Simulation summary

At the DFT (r2SCAN) level, BiIn7Rb2 in P-4m2 shows a colour CIELAB (L*) of 79, a colour CIELAB (a*) of 3, a colour CIELAB (b*) of 3 and a colour CIELAB (C*) of 4.
According to DFT (r2SCAN), Ca2Cu3Si in Cm has a colour CIELAB (L*) of 80, a colour CIELAB (a*) of 0.00, a colour CIELAB (b*) of 2 and a colour CIELAB (C*) of 2.
At the DFT (r2SCAN) level, Pt5Si4Sr2 in Fmmm shows a colour CIELAB (L*) of 74, a colour CIELAB (a*) of 1, a colour CIELAB (b*) of 7 and a colour CIELAB (C*) of 7.
At the DFT (r2SCAN) level, CoGe4Pd in R-3m shows a colour CIELAB (L*) of 76, a colour CIELAB (a*) of 5, a colour CIELAB (b*) of -1 and a colour CIELAB (C*) of 5.
At the r²SCAN+rVV10 level, Bi3Se4 in C2/m shows a colour CIELAB (L*) of 76, a colour CIELAB (a*) of -2, a colour CIELAB (b*) of -3 and a colour CIELAB (C*) of 4.
According to DFT (r2SCAN), Ag3Mg5 in I4/mcm has a colour CIELAB (L*) of 94, a colour CIELAB (a*) of -1, a colour CIELAB (b*) of 0.00 and a colour CIELAB (C*) of 1.
At the r²SCAN+rVV10 level, diyttrium carbide electride shows a colour CIELAB (L*) of 65, a colour CIELAB (a*) of 3, a colour CIELAB (b*) of 9 and a colour CIELAB (C*) of 9.
At the DFT (r2SCAN) level, RuScSn2 in I4/mmm shows a colour CIELAB (L*) of 82, a colour CIELAB (a*) of -1, a colour CIELAB (b*) of 0.00 and a colour CIELAB (C*) of 1.
According to DFT (r2SCAN), Co3InSn2 in P6/mmm has a colour CIELAB (L*) of 75, a colour CIELAB (a*) of 0.00, a colour CIELAB (b*) of 3 and a colour CIELAB (C*) of 3.
According to DFT (r2SCAN), Ga5Sn in Immm has a colour CIELAB (L*) of 96, a colour CIELAB (a*) of -1, a colour CIELAB (b*) of 0.00 and a colour CIELAB (C*) of 1.
According to DFT (r2SCAN), Ga4Pt2Sr3 in C2/m has a colour CIELAB (L*) of 78, a colour CIELAB (a*) of -3, a colour CIELAB (b*) of 5 and a colour CIELAB (C*) of 6.
At the DFT (r2SCAN) level, Ra5Al5Pb in P-6m2 shows a colour CIELAB (L*) of 79, a colour CIELAB (a*) of 0.00, a colour CIELAB (b*) of 2 and a colour CIELAB (C*) of 2.
At the DFT (r2SCAN) level, Cu2GeHf in Cmcm shows a colour CIELAB (L*) of 78, a colour CIELAB (a*) of 0.00, a colour CIELAB (b*) of 2 and a colour CIELAB (C*) of 2.
According to DFT (r2SCAN), Ga2HfNb in Amm2 has a colour CIELAB (L*) of 74, a colour CIELAB (a*) of 2, a colour CIELAB (b*) of 5 and a colour CIELAB (C*) of 6.
According to r²SCAN+rVV10, BaPt2SnBi in P21/m has a colour CIELAB (L*) of 78, a colour CIELAB (a*) of -1, a colour CIELAB (b*) of 13 and a colour CIELAB (C*) of 13.
According to DFT (r2SCAN), Co2InTi in Fm-3m has a colour CIELAB (L*) of 76, a colour CIELAB (a*) of 2, a colour CIELAB (b*) of -4 and a colour CIELAB (C*) of 5.
According to DFT (r2SCAN), Ca3Mg2Cu7 in R-3m has a colour CIELAB (L*) of 87, a colour CIELAB (a*) of 3, a colour CIELAB (b*) of 12 and a colour CIELAB (C*) of 12.
At the DFT (r2SCAN) level, GeLaSn2 in P4/mmm shows a colour CIELAB (L*) of 86, a colour CIELAB (a*) of 0.00, a colour CIELAB (b*) of 1 and a colour CIELAB (C*) of 1.
At the DFT (r2SCAN) level, NdO4Pd2 in I4_1/a shows a colour CIELAB (L*) of 52, a colour CIELAB (a*) of -3, a colour CIELAB (b*) of -13 and a colour CIELAB (C*) of 13.
According to DFT (r2SCAN), La2NiIr3Sb4 in P-4m2 has a colour CIELAB (L*) of 70, a colour CIELAB (a*) of -1, a colour CIELAB (b*) of 2 and a colour CIELAB (C*) of 2.
At the DFT (r2SCAN) level, Ag3Ca2Ga2 in C2/m shows a colour CIELAB (L*) of 84, a colour CIELAB (a*) of 2, a colour CIELAB (b*) of 3 and a colour CIELAB (C*) of 4.
At the DFT (r2SCAN) level, Co3FeHf2 in R-3m shows a colour CIELAB (L*) of 81, a colour CIELAB (a*) of 0.00, a colour CIELAB (b*) of 1 and a colour CIELAB (C*) of 1.
According to DFT (r2SCAN), ScAu4Zn6 in P-6m2 has a colour CIELAB (L*) of 88, a colour CIELAB (a*) of 1, a colour CIELAB (b*) of 2 and a colour CIELAB (C*) of 2.
At the DFT (r2SCAN) level, ordered Zr0.5Ti0.5Ga in Pmmm shows a colour CIELAB (L*) of 76, a colour CIELAB (a*) of 2, a colour CIELAB (b*) of 3 and a colour CIELAB (C*) of 3.